First-principles data

formula & symmetry & system & functional & result \\
\hline
MgAuGa & P-62m & - & r2SCAN, harmonic & lowest optical phonon frequency ω$_{opt}$(Γ) in r2SCAN (< 0 if imaginary) 65 cm-1; r2SCAN maximum zone-center phonon frequency without the nonanalytic correction 244 cm-1; lowest wavenumber of the cell-doubling phonons calculated with r2SCAN (negative if imaginary) 1 cm-1; softest unstable phonon frequency calculated with the r2SCAN functional (negative, or 0 if there is none) 0 cm-1; max. phonon freq. (r2SCAN) 244 cm-1; mean phonon wavenumber at the r²SCAN level 139 cm-1 \\
D0a Cu$_3$Al & - & Sn in dilute solid solution & r2SCAN & Sn solution energy E$_{sol}$ 0.51 eV; dissolution energy of tin at saturation 0.51 eV; relaxation volume of the Sn solute 8.1 Å3; Sn–vacancy binding energy 0.29 eV \\
Na$_2$Cd$_3$Cl$_8$ & R$\bar{3}$m, #166 & - & r2SCAN+rVV10 & volume per atom 25 A^3/atom \\
Sr$_4$HfO$_6$ & R$\bar{3}$c, #167 & nickel interstitial (Ni$_{\mathrm{i}}$) & the study of a defect (r2SCAN, against HSE06's band edges) & formation energy of the defect with the Fermi level at mid-gap, under growth conditions that favour it 2.79 eV; ΔE$_f$ of the interstitial (E$_F$ at mid-gap, μ of the pure element) 2.79 eV \\
Mg$_3$BN$_3$ & P6$_3$/mmc, #194 & neutral magnesium-site vacancy (V$_{\mathrm{Mg}}$) & r2SCAN & vacancy-induced Δμ$_{tot}$ 1.99 μB \\
Nb$_4$CoSi & P4/mcc, #124 & - & r2SCAN & shear modulus of elasticity 109 GPa; Young's modulus of elasticity 276 GPa \\
CaGeSe$_2$ & Pm, #6 & - & a fit to the RPA's screening (on r2SCAN's bands) & range-separation parameter 1.20 Å⁻¹ \\
Mg$_2$CdZn$_2$Se$_5$ & Imm2, #44 & - & HSE06 & computed band gap E$_g$ 2.5 eV \\
C15 CaNi$_2$ & - & - & r2SCAN & elongation of the Wulff polyhedron 1; Wulff shape flatness 1; weighted surface energy γ̄ (Wulff shape) 1.235 J/m²; formation energy of a 5 nm nanoparticle 0.021 eV atom⁻¹; particle sphericity from the Wulff construction 0.98 \\
Ti3P-type Nb$_3$Si(100) surface & - & - & r2SCAN & surface energy σ 2.6 J/m² \\
CuCdIn$_4$ & I422, #97 & - & r2SCAN+rVV10 & mass density 8.06 g/cc; E$_{hull}$ (compound itself excluded from the hull) 80 meV/atom; E$_{coh}$ per atom 2.63 eV atom⁻¹; DOS at the Fermi level 0.36 per eV per atom \\
BaZnSnS4 & Fdd2 & - & r2SCAN & formation energy -1.2 eV atom⁻¹ \\